hydroxylated wz-ZnO(0001) (5.6 μ-OH nm⁻²), surface O atom (bonded to H and 2 Zn; accepting an H bond from O; 0.2 Å above the adsorbate-free surface's top heavy atom) beside reacted H2S (split into SH (on Zn) and H (on O)), coverage 0.92 per nm² by PBEsol ΔSCF on r2SCAN+rVV10 geometries (remark: its lab check passed, but had no case like this; the slab has an unscreened polarization field; the slab's own field lowers the top's lines by roughly 0.2 eV against the substrate's; other products may be lower) → oxygen 1s ionisation energy referred to the adsorbate-free surface's vacuum level after calibration against a single measured line 534.84 eV, E_B(O 1s) − E_B(substrate O 1s) 1.31 eV
(-111)-oriented monoclinic HfO₂ after surface hydroxylation (2.3 × 10¹⁴ terminal and 2.3 × 10¹⁴ bridging OH groups/cm²), surface O atom (bonded to 3 Hf, and to Hf of the adsorbate; 1.3 Å below the adsorbate-free surface's top heavy atom) beside reacted HfCl4 (split into Cl3Hf (on Hf and O) and Cl (on Hf)), coverage 0.76 per nm² by PBEsol ΔSCF on r2SCAN+rVV10 geometries (remark: its lab check passed, but had no case like this; other products may be lower) → oxygen 1s ionisation energy referred to the adsorbate-free surface's vacuum level after calibration against a single measured line 535.80 eV, E_B(O 1s) − E_B(substrate O 1s) 0.45 eV
dried amorphous SiO2, with strained, exposed Si and 1.4 free OH per nm², surface O atom (bonded to 2 Si, and to Hf of the adsorbate; 0.8 Å below the adsorbate-free surface's top heavy atom) beside intact adsorbed Hf(OMe)4, coverage 0.69 per nm² by r2SCAN ΔSCF on r2SCAN+rVV10 geometries (remark: its lab check passed, but had no case like this; one small patch, and a learned potential made the glass; the surface is metastable, as it has a lower form; at best metastable, as a reacted form is lower) → oxygen 1s ionisation energy referred to the adsorbate-free surface's vacuum level after calibration against a single measured line 537.62 eV, E_B(O 1s) − E_B(substrate O 1s) -0.55 eV, initial-state contribution to the substrate-referenced oxygen 1s binding-energy shift 0.04 eV, ΔBE_final(O 1s) vs. substrate peak -0.59 eV
a-HfO₂ between two TiN(001) contacts (5.2 extra O/nm²), O atom (bonded to 2 Hf at 1.96 to 1.97 Å with an angle of 132°; 0.8 Å from the defect's centre; 2.8 Å into the amorphous HfO2 from the electrode's outer plane) at an O vacancy (2.1 Å into the amorphous HfO2 from the electrode's outer plane) in a stack by LAK ΔSCF on r2SCAN geometries (remark: atoms' shifts narrowly missed their lab check; one small model of the interface; the stack has a lower, rebuilt form; includes a wider rearrangement of the stack; atoms move off their sites; the oxide's binding energies are probably too high) → BE(O 1s) from the Fermi level after calibration against a single measured line 529.77 eV
pristine C54 TiSi₂(001), O atom (in OH; bonded to H, and to Si and Ti of the surface; donating an H bond to O) of reacted H2O2 (split into OH (on Ti) and OH (on Si and Ti)), coverage 0.64 per nm² by PBEsol ΔSCF on r2SCAN+rVV10 geometries (remark: its lab check passed, but had no case like this; the thin slab distorts; the surface is metastable, as it has a lower form; other products may be lower) → O 1s core-electron binding energy (CEBE) from E_F on a scale anchored to one measured line 532.32 eV
Al2O3 on 4H-SiC(0001), mean line of the regular O atoms inside the amorphous Al2O3 in a stack by HSE06 ΔSCF (remark: one small model of the interface) → O 1s core-electron binding energy (CEBE) from the 4H-SiC VBM, with one-line calibration to experiment 530.47 eV
Mo(110) with one threefold-site O atom per two top-layer Mo atoms (2×1 periodicity), surface O atom (bonded to 3 Mo, and to Ru of the adsorbate; 0.1 Å above the adsorbate-free surface's top heavy atom) beside reacted tricarbonyl(2,3-dimethylbutadiene)ruthenium (split into C8H10O2Ru (on Mo and O) and CO (on Mo)), coverage 0.89 per nm² by r2SCAN ΔSCF on r2SCAN+rVV10 geometries (remark: its lab check passed, but had no case like this; other products may be lower) → O 1s core-electron binding energy (CEBE) from E_F on a scale anchored to one measured line 530.44 eV
hydroxyl-covered monoclinic ZrO₂(-111) with a bridging OH density of 4.5 × 10¹⁴ cm⁻², surface O atom (bonded to Zr, and to Mo of the adsorbate; 0.8 Å above the adsorbate-free surface's top heavy atom) beside the adsorbed product of the step O-H* + MoO2Cl2 → O-MoO2Cl* + HCl, coverage 0.75 per nm² by PBEsol ΔSCF on r2SCAN+rVV10 geometries (remark: its lab check passed, but had no case like this; the product may have lower forms) → oxygen 1s ionisation energy referred to the adsorbate-free surface's vacuum level after calibration against a single measured line 535.57 eV, E_B(O 1s) − E_B(substrate O 1s) 0.74 eV
amorphous Al₂O₃ bearing 7.2 fluorine atoms per square nanometer, surface O atom (bonded to Al, and to B of the adsorbate; 0.3 Å above the adsorbate-free surface's top heavy atom) beside reacted BCl3 (split into BCl2 (on O) and Cl (on Al)), coverage 0.90 per nm² by r2SCAN ΔSCF on r2SCAN+rVV10 geometries (remark: its lab check passed, but had no case like this; one small patch, and a learned potential made the glass; the surface is metastable, as it has a lower form; other products may be lower) → oxygen 1s ionisation energy referred to the adsorbate-free surface's vacuum level after calibration against a single measured line 538.26 eV, E_B(O 1s) − E_B(substrate O 1s) 0.54 eV, initial-state contribution to the substrate-referenced oxygen 1s binding-energy shift -0.09 eV, ΔBE_final(O 1s) vs. substrate peak 0.63 eV
clean AlN(10-10) slab, O atom (in CH3O; bonded to C, and to Al of the surface) of reacted MeOH (split into CH3O (on Al) and H (on N)), coverage 1.08 per nm² by HSE06 ΔSCF on r2SCAN+rVV10 geometries (remark: its lab check passed, but had no case like this; other products may be lower) → oxygen 1s ionisation energy referred to the adsorbate-free surface's vacuum level after calibration against a single measured line 535.36 eV
amorphous Si₃N₄ with NH₂ and NH surface densities of 4.3 and 4.3 nm⁻², respectively, O atom (in CH3O3S; bonded to S, and to Si of the surface) of reacted MeSO3H (split into CH3O3S (on Si) and H (on N)), coverage 0.86 per nm² by r2SCAN ΔSCF on r2SCAN+rVV10 geometries (remark: its lab check passed, but had no case like this; one small patch, and a learned potential made the glass; the surface is metastable, as it has a lower form; other products may be lower) → oxygen 1s ionisation energy referred to the adsorbate-free surface's vacuum level after calibration against a single measured line 537.39 eV
(0001) face of SiC (4H polytype) in which every outermost silicon atom carries one hydrogen atom, O atom (in OH; bonded to H, and to Si of the surface) of reacted atomic O (turned into OH (with H from the slab, on Si)), coverage 1.02 per nm² by PBEsol ΔSCF on r2SCAN+rVV10 geometries (remark: other products may be lower) → oxygen 1s ionisation energy referred to the adsorbate-free surface's vacuum level after calibration against a single measured line 537.29 eV
(2×2)-O/Ru(0001) (0.25 ML, hcp hollow), surface O atom (bonded to 3 Ru, and to Ga of the adsorbate; level with the adsorbate-free surface's top heavy atom) beside intact adsorbed GaEt3, coverage 0.99 per nm² by r2SCAN ΔSCF on r2SCAN+rVV10 geometries (remark: its lab check passed, but had no case like this; at best metastable, as a reacted form is lower) → O 1s core-electron binding energy (CEBE) from E_F on a scale anchored to one measured line 530.53 eV
bare (010) β-Ga₂O₃, surface O atom (bonded to 3 Ga; 1.7 Å below the surface's top heavy atom; one of 8 alike) by PBEsol ΔSCF on r2SCAN+rVV10 geometries (remark: its lab check passed, but had no case like this; the surface is metastable, as it has a lower form) → O 1s BE (vs. E_vac, one-point calibration to experiment) 536.27 eV, E_B(O 1s) − E_B(substrate O 1s) -0.15 eV
Ir(111), with a quarter layer of O in fcc hollows (2×2), O atom (bonded to H and O; donating an H bond to O) of intact adsorbed H2O2, coverage 0.98 per nm² by PBEsol ΔSCF on r2SCAN+rVV10 geometries (remark: at best metastable, as a reacted form is lower) → O 1s core-electron binding energy (CEBE) from E_F on a scale anchored to one measured line 531.61 eV
clean MgO(100) slab, surface O atom (bonded to H and 5 Mg; donating 2 H bonds to O; 0.1 Å above the adsorbate-free surface's top heavy atom) beside reacted acetic acid (split into C2H3O2 (on Mg) and H (on O)), coverage 0.71 per nm² by HSE06 ΔSCF on r2SCAN+rVV10 geometries (remark: other products may be lower) → oxygen 1s ionisation energy referred to the adsorbate-free surface's vacuum level after calibration against a single measured line 536.09 eV, E_B(O 1s) − E_B(substrate O 1s) 2.39 eV
amorphous SiO2 on amorphous InGaZnO4 (model 2), mean line of the regular O atoms inside the amorphous InGaZnO4 in a stack by HSE06 ΔSCF (remark: one small model of the interface) → energy of the O 1s core level below the valence band maximum (VBM) of amorphous InGaZnO₄, calibrated to a single measured line 527.93 eV
Si₀.₅Ge₀.₅(100)-(2×1) slab whose dimer atoms each carry one H, O atom (in O2; bonded to O, and to Si of the surface; one of 2 alike) of reacted O2 (inserted into a surface Si-Si bond), coverage 0.82 per nm² by PBEsol ΔSCF on r2SCAN+rVV10 geometries (remark: one random arrangement of the alloy; other products may be lower; less sure, as electrons probably drifted into a level that the hole pulls down) → oxygen 1s ionisation energy referred to the adsorbate-free surface's vacuum level after calibration against a single measured line 536.31 eV
gaseous tetramethoxygermane (Ge(OMe)4), O atom (bonded to C and Ge; one of 4 alike), isolated molecule by PBEsol ΔSCF on r2SCAN+rVV10 geometries → O 1s BE (vs. E_vac, one-point calibration to experiment) 537.94 eV, O 1s chemical shift referenced to the oxygen atom bonded to 2 H in the free H₂O molecule -1.96 eV
a-InGaZnO₄ with OH coverage of 6.9 nm⁻², O atom (in C2H6GaO; bonded to H and Ga, and to Ga of the surface) of the adsorbed product of the step O-GaEt2* + H2O → O-GaEt(OH)* + C2H6 (earlier: GaEt3 binds at O-H and loses Et as C2H6), coverage 0.86 per nm² by HSE06 ΔSCF on r2SCAN+rVV10 geometries (remark: its lab check passed, but had no case like this; one small patch, and a learned potential made the glass; the surface is metastable, as it has a lower form; the product may have lower forms) → oxygen 1s ionisation energy referred to the adsorbate-free surface's vacuum level after calibration against a single measured line 537.70 eV, E_B(O 1s) − E_B(substrate O 1s) 3.16 eV
bare NiSi(010), in the setting Pnma, whose b is the shortest axis, O atom (in C3H5O; bonded to C, and to Si of the surface; accepting an H bond from O) of reacted EtCOOH (split into C3H5O (on Ni and Si) and OH (on Si)), coverage 0.89 per nm² by RPBE ΔSCF on r2SCAN+rVV10 geometries (remark: its lab check passed, but had no case like this; the thin slab distorts; the surface is metastable, as it has a lower form; other products may be lower) → O 1s core-electron binding energy (CEBE) from E_F on a scale anchored to one measured line 531.38 eV
O/TiN(111) (1 ML in bulk-continuation N sites, 1/3 of the O present as OH), surface O atom (bonded to 3 Ti, and to In of the adsorbate; level with the adsorbate-free surface's top heavy atom) beside intact adsorbed InMe3, coverage 1.08 per nm² by r2SCAN ΔSCF on r2SCAN+rVV10 geometries (remark: its lab check passed, but had no case like this; an idealized termination) → O 1s core-electron binding energy (CEBE) from E_F on a scale anchored to one measured line 530.51 eV
hydroxylated cubic bixbyite Y₂O₃(111) (3.1 bridging OH/nm²), O atom (in ClMoO2; bonded to Mo, and to Y of the surface; one of 2 alike) of the adsorbed product of the step O-H* + MoO2Cl2 → O-MoO2Cl* + HCl, coverage 0.52 per nm² by r2SCAN ΔSCF on r2SCAN+rVV10 geometries (remark: its lab check passed, but had no case like this; the product may have lower forms; less sure, as electrons probably drifted into a level that the hole pulls down) → oxygen 1s ionisation energy referred to the adsorbate-free surface's vacuum level after calibration against a single measured line 535.74 eV, E_B(O 1s) − E_B(substrate O 1s) 2.84 eV, ΔBE_final(O 1s) vs. substrate peak 0.00 eV
hydroxylated anatase TiO₂(001) surface (4.7 terminal OH/nm²), surface O atom (bonded to Ti, and to Ti of the adsorbate; accepting an H bond from O; level with the adsorbate-free surface's top heavy atom) beside the adsorbed product of the step O-H* + Ti(NMe2)4 → O-Ti(NMe2)3* + HNMe2, coverage 0.78 per nm² by HSE06 ΔSCF on r2SCAN+rVV10 geometries (remark: its lab check passed, but had no case like this; the real surface's full reconstruction is left out; the product may have lower forms) → oxygen 1s ionisation energy referred to the adsorbate-free surface's vacuum level after calibration against a single measured line 535.64 eV, E_B(O 1s) − E_B(substrate O 1s) -0.11 eV
bare Rh(111), O atom (bonded to C, and to Rh of the surface) of intact adsorbed acetic acid, coverage 1.01 per nm² by RPBE ΔSCF on r2SCAN+rVV10 geometries → O 1s core-electron binding energy (CEBE) from E_F on a scale anchored to one measured line 532.05 eV
bare CoSi2(111), ending in a Si-Co-Si trilayer, O atom (bonded to Mo, and to Si and Co of the surface; one of 2 alike) of intact adsorbed MoO2Cl2, coverage 0.91 per nm² by RPBE ΔSCF on r2SCAN+rVV10 geometries (remark: its lab check passed, but had no case like this; partly dissociated, with a bond stretched by over 18%) → O 1s core-electron binding energy (CEBE) from E_F on a scale anchored to one measured line 530.37 eV
amorphous Al2O3 between TiN(001) electrodes, O atom (bonded to 2 Al at 1.76 to 1.79 Å and 1 Ti at 2.18 Å; 2.1 Å into the amorphous Al2O3 from the electrode's outer plane) in a stack by LAK ΔSCF on r2SCAN geometries (remark: atoms' shifts narrowly missed their lab check; one small model of the interface; the stack has a lower, rebuilt form; the oxide's binding energies are probably too high) → BE(O 1s) from the Fermi level after calibration against a single measured line 531.28 eV
gaseous nitrosyl fluoride (FNO), O atom (bonded to N), isolated molecule by PBEsol ΔSCF on r2SCAN+rVV10 geometries → O 1s BE (vs. E_vac, one-point calibration to experiment) 543.70 eV, O 1s chemical shift referenced to the oxygen atom bonded to 2 H in the free H₂O molecule 3.80 eV